HSE run on regular O site near the HfO2/Si(001) interface, 0.0 Å into the Si from interface 1, the upper (001) face of Si against HfO2, total charge +1, reaction: H in a bond of the channel → H on the interface's O (remark: one path at one site in one model; an end point may not be fully relaxed; the path dips below its start; the products have a lower arrangement; not checked against measurements) finished: ΔE = E_final − E_initial = 0.90 eV
DD-PBE0 on HSE06 geometries run on α-Ge, Va_Ge–F_i, at the measured lattice, charge -1, spin 1, about Cs symmetry, nucleus: Ge with 4 Ge at 2.45 to 2.53 Å, 4.39 Å from the atom with the most spin, mean of 2 alike (remark: the ground state is unsure; probably depends on the cell's size) finished: local spin population from Voronoi analysis = 0.055 electrons
LAK on r2SCAN geometries run on a-In–Ga–Zn–O with cation ratio In:Ga:Zn = 1:4:1, Ga atom (bonded to 5 O; to 4 O without the defect; 3.70 Å from the defect) at an O vacancy (charge 0; the missing O was bonded to 3 Ga; nearest metals Ga at 1.5 Å, Ga at 1.6 Å, Ga at 2.6 Å, Ga at 3.5 Å and Zn at 3.5 Å) (remark: such values missed their lab check; a learned potential made the glass) finished: ⁷¹Ga quadrupolar coupling constant C_Q = -32.3 MHz
harmonic transition-state theory on RPBE//rev-vdW-DF2 run on the reaction NiCp(NO)* → Ni(cyclo[CCHCHCHCH])(NO)* + H* on Al/Ni-terminated NiAl(110) precovered with 2.1 CH3CH(CH2)CH3 per nm², 0.94 nm² cell (remark: may be too fast, as any rise to the separated fragments isn't counted) finished: log10(k1/s⁻¹), forward step, T = 200 °C = -4.8, log10(k1/s⁻¹), forward step, T = 300 °C = -1.7, log10(k1/s⁻¹), forward step, T = 400 °C = 0.5, log10 of the reactive uptake coefficient at 300 °C, excluding site blocking by the layer = -17.6
DD-r2SCAN + one-dimensional multiphonon theory with HSE06 coupling run on 2H-AlN, Ta_Al center, spin state with total moment 0 μB for defect charge +2 and 1 μB for defect charge +1 (remark: from an extrapolated curve; other routes probably dominate; such values missed their lab check badly, and real capture can be far faster) finished: direct multiphonon electron capture cross-section at room temperature, charge state +2 = 2.6e-24 cm²
LAK on r2SCAN geometries run on a-In–Ga–Zn–O with cation ratio In:Ga:Zn = 4:1:1, Zn atom (bonded to 4 O; 3.86 Å from the defect) at an O vacancy holding two H (charge 0; as two H on metals; the missing O was bonded to 3 In and 1 Zn; nearest metals In at 2.2 Å, Zn at 2.2 Å, In at 2.3 Å, In at 2.5 Å and Ga at 3.2 Å) (remark: such values missed their lab check; a learned potential made the glass) finished: ⁶⁷Zn NQCC (C_Q) = -27.0 MHz
r²SCAN run on diamond cubic Si, Bi_Si–Sb_Si, spin state with total moment 0 μB for defect charge +2 and 1 μB for defect charge +1 (remark: the pair isn't bound at some charges; depends on the cell's size; this method missed its lab check) finished: (2+/+) CTL above the VBM = 0.46 eV, (2+/+) CTL below the CBM = 0.32 eV
r²SCAN run on a-In–Ga–Zn–O with cation ratio In:Ga:Zn = 3:2:1, Ga atom (neighbours O at 1.81, 1.82, 1.85 and 1.88 Å; nearest metal Ga at 2.93 Å), melt-quench model no. 4, without defects (remark: not checked against measurements; a learned potential made the glass) finished: Ga 1s XPS binding energy shift (initial-state approximation) referenced to the mean of all Ga sites in the defect-free film = -0.02 eV